Calculated properties

- rhombohedral BiZr2As [R-3m]: r²SCAN formation energy per atom -0.9 eV per atom
- trigonal Zr4S2Se5Te [P3m1], +0.75% biaxial strain in the (0001) plane: MS-B86bl average DOS within approximately ±0.4 eV of the Fermi level 0.222 states/eV per atom